Simulation summary

Task: estimate the r²SCAN+U result for Fe2CrVO6 [R3].
Answer: shear modulus G 92 GPa and modulus of elasticity 241 GPa

Task: estimate the r²SCAN result for Mg1 Ni3 O7 [P63, no. 173].
Answer: enthalpy of formation -1.25 eV/atom